We ran DFT-HSE06 on ordered Sn0.5Ge0.5N (No. 46) and found that its electron effective mass is 0.26 m_e.
When AuAlS2 (R-3m) is calculated with DFT-PBEsol, the electron effective mass is 0.29 m_e.
We ran DFT-PBEsol on ordered In0.5Ga0.5LuO3 (No. 12) and found that its electron effective mass is 0.28 m_e.
We ran MS1 on Mg2GeSi2O8 (C2/m) and found that its electron effective mass is 0.43 m_e.
We ran TM on ScCuSnS3 (Cmc21) and found that its electron effective mass is 0.75 m_e.
When AlGa2Si3P3 (No. 8) is calculated with BEEF-vdW (remark: doubtful), the electron effective mass is 0.35 m_e.
When YLuSb2O8 (No. 5) is calculated with TASK, the electron effective mass is 0.47 m_e.
When PbMn2Br6 (No. 12) is calculated with optB86b-vdW+U, the electron effective mass is 0.78 m_e.